Simulation summary

GGA-PBEsol gives orthorhombic TiTaCo2Al8 [Imm2] (+2% (001) biaxial strain) a mean atomic volume of 14.6 Å³/atom.
PBE+D3 predicts that cubic Ge5SiN8 [F-43m] has an average electron effective mass of 0.36 m0.
r2SCAN+D3(BJ) predicts that monoclinic TlGaSeTe [Cm] (remark: doubtful: it relaxed to a cell whose proportions differ from the given one's by over 8%) has a theoretical minimum vertical band gap of 0.538 eV.
Measurements on TlI (Cmcm) find a formation enthalpy of -31.1 kcal/mol (298 K). PET-MAD-S 1.6 (machine-learned potential) predicts that CsCl-type thallous iodide [Pm-3m] (remark: doubtful: it includes the strain energy of another functional's geometry) has a formation enthalpy of -0.88 eV atom⁻¹.
LDA (VWN) gives trigonal Ti2S3Se [P3m1] (remark: doubtful) a DOS within ~0.2 eV of EF of 0.235 states/eV per atom.
PET-OMat-S (machine-learned potential) gives orthorhombic TaMoRhCo [Pmmm] (P = 7.5 GPa) a mean atomic volume of 14.0 Å³/atom.
PET-OMat-S (machine-learned potential) gives MgZnIn4O8 [F-43m] (-1% biaxial strain in the (001) plane) a mean atomic volume of 13.1 Å³/atom.
GGA-PBEsol predicts that tetragonal Zn2Cd3S4Te [I-4m2] has an average electron effective mass of 0.10 m0.
GGA-PBE predicts that rhombohedral In3AlO6 [R3] has a formation enthalpy of -1.88 eV atom⁻¹.
r²SCAN gives orthorhombic AlB7N8 [Fmm2] (P = 2 GPa) a theoretical minimum vertical band gap of 4.282 eV.
GGA-PBEsol predicts that tetragonal Eu2CuO4 [I4/mmm] has a mean atomic volume of 12.6 Å³/atom.
GGA-PBE predicts that hexagonal InS (indium monosulfide) [P6_3/mmc] (remark: doubtful: it includes the strain energy of another functional's geometry) has a relative total energy (Pnnm phase taken as zero) of 142.8 meV atom⁻¹.
PBE+D3(BJ) predicts that cubic Ga4As3P [P-43m] has a Poisson's ratio (Hill) of 0.233, an empirically estimated Vickers hardness of 6.927 GPa, a longitudinal acoustic velocity (polycrystalline average) of 5.160 km/s, a transverse wave speed cT in a polycrystalline solid of 3.043 km/s and a Debye temperature from elastic wave velocities of 356.1 K.
r²SCAN predicts that GdPtHgCd [F-43m] has a magnetic moment per atom of 1.83 μ_B/atom.
r2SCAN+SOC gives a 2D sheet of In2TeSe (in-plane strain: +1.5%, biaxial) an elastic strain energy of 3.373 meV atom⁻¹ and a mean normal membrane stress (tension positive) of 0.918 N/m.
optB88-vdW predicts that monoclinic Ge8SSe3Te4 [C2/m] has a mean atomic volume of 25.7 Å³/atom.